DFT results

formula	system	theory	remark	result
intermediate of the gas-phase reaction Hf(CH3)2Cp2 + HOSiH2OSiH2OH → Hf(OSiH2OSiH2OH)(CH3)2Cp + CpH	singlet, whose only reacting bonds are the old H-O and the new H-C; path: direct proton transfer from the second OH; second reactant: a molecular model of a pair of neighbouring silanols; surface modeled: silica	ωB97X-D3(BJ)	-	S − S(separated reactants) at 298 K and 1 bar -178.3 J/(mol K); internuclear distance R(Hf–O) of the additional bond between the two reactant fragments 2.00 angstrom; Mayer bond order of the additional Hf–O bond between the two reactants 0.84; q_Hirshfeld (first reactant fragment) 0.17 e
SiCl4(ads) on TaSi2(10-12) (Si-term., 3.9 N(CH3)2/nm² preadsorbed)	cell cross-section 1.53 nm^2	rev-vdW-DF2	this method missed its lab check on clean surfaces	adsorption energy ΔE_ads (exothermic negative) -0.38 eV; E_ads − E_ads(clean surface), positive if weaker 0.03 eV
surface reaction SiH2I2_ad → SiHI2_ad + H_ad on Si-terminated Mo3Si(110) in the presence of 7.4 coadsorbed Br per nm²	cell cross-section 1.35 nm^2	rev-vdW-DF2	this method missed its lab check on clean surfaces' barriers; the layer rearranges into a higher form than its reference, and a lower one may exist; an adsorbed state may be short-lived; only an estimate, as no saddle converged	reverse activation barrier from the separately adsorbed products 0.22 eV
aqueous half-reaction [TiOCl3(OH)]²⁻ + H2O + H⁺ + e⁻ ⇌ [TiCl3(OH)2(H2O)]²⁻	-	r2SCAN-D4/SMD//B3LYP-D4 with 12 explicit outer waters	the method's mean absolute error on like measurements is 0.30 V	standard half-cell reduction potential versus SHE -0.44 V
Al(111) (clean surface)	ordered monolayer of the carboxylic acid C12H22O2 (R-COOH → RCOO* + ½ H2, R = undec-10-enyl), Γ = 3.63 molecules nm⁻², 1/cell	rev-vdW-DF2	this kind of calculation missed its lab check; such changes were mostly too negative; a thicker slab binds a little more weakly	work function change upon coating -1.29 eV
amorphous mixed oxide of indium, gallium and zinc in the atomic proportions 2:1:3	Zn atom (bonded to 4 O; 2.47 Å from the defect) at interstitial H (charge +1; as a hydroxyl; nearest metals Zn at 2.3 Å, Zn at 2.5 Å, Zn at 2.5 Å, Zn at 2.6 Å and Ga at 2.8 Å)	r2SCAN	such values missed their lab check; a learned potential made the glass	⁶⁷Zn quadrupolar coupling constant C_Q -25.1 MHz; ηQ 0.70
amorphous In-Zn mixed oxide with a molar In-to-Zn ratio of 1:3	Zn atom (bonded to 4 O; 3.60 Å from the defect) at interstitial H (charge -1; as H on metal; nearest metals Zn at 1.6 Å, Zn at 1.7 Å, Zn at 2.7 Å, In at 2.9 Å and Zn at 3.2 Å)	LAK on r2SCAN geometries	such values missed their lab check; a learned potential made the glass; usually not the lowest form at this charge; includes a lasting rearrangement of the glass	⁶⁷Zn quadrupolar coupling constant C_Q -22.0 MHz
Co(0001) (clean surface)	ordered monolayer of the sulfonic acid C6H6O3S (R-SO3H → RSO3* + ½ H2, R = phenyl), Γ = 3.81 molecules nm⁻², 2/cell	r2SCAN+rVV10 on rev-vdW-DF2 geometries	not checked against measurements	reaction energy per molecule relative to the uncoated surface and gas-phase molecules (negative = favorable) -1.83 eV; work function of the bare surface 5.11 eV
the gas-phase ligand exchange NbH3Cl2 + BH3 → NbH4Cl + BH2Cl	-	PBE0-D3(BJ)//ωB97X-D3(BJ)	not checked against measurements	heat of reaction ΔH at 298 K 109.4 kJ/mol
SiH3Cl adsorbed on Ni-terminated δ-Ni2Si(100) (axes b < a < c) precovered with 5.7 CO per nm²	1.05 nm² cell	RPBE//rev-vdW-DF2	the same calculation in rev-vdW-DF2 missed its lab check on clean surfaces; the layer rearranges into a higher form than its reference, and a lower one may exist; it may split as it lands	adsorption energy ΔE_ads (exothermic negative) -0.47 eV; E_ads − E_ads(clean surface), positive if weaker 0.60 eV
CH3CH2CH3(ads) → CH3CH2CH2(ads) + H(ads) on Si-terminated Mo5Si3(110)	-	harmonic transition-state theory on rev-vdW-DF2	this method missed its lab check on barriers	log10 k_fwd (s⁻¹) at 200 °C 2.1; log10 k_fwd (s⁻¹) at 300 °C 3.7; log10 k_fwd (s⁻¹) at 400 °C 4.8; log10(k_rev/s⁻¹) at 300 °C, per site at unit coverages 2.1; log10 γ at 300 °C, γ = reaction probability per gas-surface collision -8.7
surface step ZrHCl3* + H* → ZrCl3* + H2* on the Al-terminated (110) surface of D0_23 ZrAl3	-	harmonic transition-state theory on optB88-vdW//rev-vdW-DF2	the same calculation in rev-vdW-DF2 missed its lab check on barriers; a stray imaginary mode, so a lower structure may lie near; no saddle was found on the path	log₁₀(k1/s⁻¹), forward step, per site with θ = 1 for each adsorbed reactant, T = 200 °C 5.7; log₁₀(k1/s⁻¹), forward step, per site with θ = 1 for each adsorbed reactant, T = 300 °C 7.8; log₁₀(k1/s⁻¹), forward step, per site with θ = 1 for each adsorbed reactant, T = 400 °C 9.4